r²SCAN gives PtTe (P42/mmc) a lattice constant a of 3.950 Å, a lattice constant c of 6.814 Å, a density of 10.08 g/cm³, a mean distance to the nearest neighbour of 2.608 Å and a shortest distance between two atoms of 2.608 Å.
r²SCAN+D3(BJ) gives SiTeS (C2) a bulk modulus of 12 GPa.